At the PBEsol on HSE06 geometries level, Se on Si's site next to interstitial Cl in diamond cubic Si (space group Fd-3m) (charge 0, spin 1/2, about Cs symmetry, nucleus: Si with 3 Si at 2.34 to 2.35 Å and 1 Se at 2.41 Å, 4.15 Å from the atom with the most spin) (remark: probably depends on the cell's size; sensitive to the k-mesh; the isotropic part lacks core polarization) shows an isotropic ²⁹Si hyperfine coupling a of -6.92 MHz and an axial ²⁹Si hyperfine coupling b (A∥ = a + 2b) of -4.29 MHz.

At the DD-PBE0 on HSE06 geometries level, Re on Si's site in beta-Si3N4 (space group P63/m) (charge +2, spin 1/2, about Cs symmetry, nucleus: Si with 4 N at 1.71 to 1.79 Å, 3.17 Å from the atom with the most spin) (remark: the isotropic part lacks core polarization) shows an isotropic ²⁹Si hyperfine coupling a of -14.6 MHz and an axial ²⁹Si hyperfine coupling b (A∥ = a + 2b) of -2.00 MHz.

At the DD-PBE0 on HSE06 geometries level, a Cu-for-Si substitution in 3C-SiC (space group F-43m) (3C polytype, charge +1, spin 1, about C3v symmetry, nucleus: Si with 4 C at 1.87 to 1.89 Å, 3.11 Å from the atom with the most spin, mean of 6 alike) (remark: the isotropic part lacks core polarization) shows an isotropic ²⁹Si hyperfine coupling a of 5.84 MHz and an axial ²⁹Si hyperfine coupling b (A∥ = a + 2b) of -0.77 MHz.

At the DD-PBE0 on HSE06 geometries level, Si on Hf's site next to Si on Hf's site in HfSiO4 (space group I41/amd) (charge +1, spin 1/2, about C1 symmetry, nucleus: Si with 4 O at 1.60 to 1.71 Å, part of the defect, 7.07 Å from the atom with the most spin) (remark: the isotropic part lacks core polarization) shows an isotropic ²⁹Si hyperfine coupling a of 0.01 MHz and an axial ²⁹Si hyperfine coupling b (A∥ = a + 2b) of -0.04 MHz.

According to hybrid DFT (HSE06), Ni on Si's site in Si2N2O (space group Cmc21) (charge +1, spin 5/2, about C1 symmetry, nucleus: Si with 1 O at 1.61 Å and 3 N at 1.71 to 1.74 Å, 3.09 Å from the atom with the most spin, mean of 2 alike) (remark: the isotropic part lacks core polarization) has an isotropic ²⁹Si hyperfine coupling a of 5.14 MHz and an axial ²⁹Si hyperfine coupling b (A∥ = a + 2b) of -0.25 MHz.

At the r2SCAN on HSE06 geometries level, an Au-for-Si substitution in zinc-blende SiGe (space group F-43m) (an ordered alloy, charge +1, spin 1, about C1 symmetry, nucleus: Si with 4 Ge at 2.39 to 2.40 Å, 3.96 Å from the atom with the most spin) (remark: the ground state is unsure; the isotropic part lacks core polarization) shows an isotropic ²⁹Si hyperfine coupling a of -6.87 MHz and an axial ²⁹Si hyperfine coupling b (A∥ = a + 2b) of -1.96 MHz.

At the r2SCAN on HSE06 geometries level, a B-for-Si substitution next to a Zr-for-Si substitution in quartz (SiO2) (space group P3221) (charge 0, spin 1/2, about C1 symmetry, nucleus: Si with 4 O at 1.60 to 1.61 Å, 4.3 Å from the atom with the most spin) (remark: the isotropic part lacks core polarization) shows an isotropic ²⁹Si hyperfine coupling a of -1.45 MHz and an axial ²⁹Si hyperfine coupling b (A∥ = a + 2b) of -0.23 MHz.